First-principles data

* MoCl₅ on Cl/Mo(110) at an Cl precoverage of 5.3 atoms/nm², in-plane cell area 1.12 nm²: rev-vdW-DF2 (remark: the layer rearranges into a higher form than its reference, and a lower one may exist; it may split as it lands) nearest-neighbor distance from adsorbate Mo to surface Mo 2.74 Å, shortest Cl-Mo distance (adsorbate Cl, surface Mo) 2.45 Å, longest molybdenum-chlorine bond length in the adsorbate 2.47 Å
* Mo(CH3C(CH2)(CH3)N) adsorbed on Mo/N-terminated β-Mo2N(001): rev-vdW-DF2 nearest-neighbor distance from adsorbate Mo to surface Mo 2.60 Å, shortest C-Mo distance (adsorbate C, surface Mo) 2.23 Å, shortest N-Mo distance (adsorbate N, surface Mo) 2.03 Å, maximum C-C bond length within the adsorbate 1.55 Å, Mo-N bond length of the adsorbed species 1.89 Å, C-N bond length of the adsorbed species 1.48 Å